Computed values

| Compound | Space group | System | Method | Remark | Substitution energy [eV] |
|---|---|---|---|---|---|
| AcCsS2 | R-3m, No. 166 | substitutional P on the S site (P_S), 1 in 14 | r2SCAN+D3(BJ) | - | 3.60 |
| Ni3W4 | P1, No. 1 | substitutional Ti on the W site (Ti_W) (site 2 of 4), 1 in 16 | DFT-HSE06 | - | -0.73 |
| BaGePdSi2 | I4mm, No. 107 | substitutional In on the Ge site (In_Ge), 1 in 5 | DFT-PBEsol | - | 0.42 |
| Ta2Ti | I4/mmm, No. 139 | substitutional Hf on the Ta site (Hf_Ta), 1 in 18 | r2SCAN+SOC | doubtful: it includes the strain energy of another functional's geometry | 0.20 |
| As2BaO8Ti | C2/m, No. 12 | substitutional Ge on the As site (Ge_As), 1 in 8 | DFT (LDA) | doubtful: it includes the strain energy of another functional's geometry | 1.21 |
| In3Ga3B2As8 | Pm | Zn substituting for In (site 1 of 3), 1 in 6 | PET-OMat-S (machine-learned potential) | - | -0.08 |
| K2TlInO4 | P2/m | Cd substituting for Tl, 1 in 6 | DFT-r2SCAN | - | 0.50 |
| tetradymite-type Bi2Se2Te | - | substitutional Ag on the Bi site (Ag_Bi), 1 in 14 | rVV10 | doubtful | 1.53 |
| rocksalt MgSe | - | substitutional S on the Se site (S_Se), 1 in 27 | DFT-r2SCAN | - | -0.37 |
| HfO6PbSc2 | R3, No. 146 | substitutional Mg on the Sc site (Mg_Sc) (site 2 of 2), 1 in 8 | r2SCAN+rVV10 | - | 4.09 |
| LaSbO4 | C2/c | Ba substituting for La, 1 in 8 | DFT-PBEsol | - | 4.32 |
| D022 Al3V | - | substitutional Re on the Al site (Re_Al) (site 2 of 2), 1 in 27 | r2SCAN-L | - | 1.48 |
| Ga4GeSb2Se | I-42m | S substituting for Sb, 1 in 10 | SCAN+rVV10 | doubtful: it includes the strain energy of another functional's geometry | -0.71 |
| AlCTi3 | R-3m, No. 166 | substitutional Br on the C site (Br_C), 1 in 7 | PET-OMAD-S (machine-learned potential) | - | 3.87 |
| AgAlSe2 | P-4m2, No. 115 | substitutional Cd on the Ag site (Cd_Ag), 1 in 8 | PBEsol+D3(BJ) | doubtful: it includes the strain energy of another functional's geometry | 0.56 |
| wurtz-stannite Ag2CdS4Si | - | substitutional Bi on the S site (Bi_S) (site 1 of 3), 1 in 16 | r2SCAN+D3(BJ) | - | 2.70 |